{"compound": "RbCoF4", "space_group": "P-62m", "method": "r²SCAN+U", "heat of formation [eV/atom]": -2.50}
{"compound": "CaFe₂O₅Sr", "space_group": "#9", "method": "r²SCAN+U", "heat of formation [eV/atom]": -2.44}
{"compound": "Ca₄FeO₅", "space_group": "#8", "method": "r²SCAN+U", "heat of formation [eV/atom]": -2.88}
{"compound": "FeV(BO3)2", "space_group": "R-3", "method": "DFT-PBE", "heat of formation [eV/atom]": -2.05}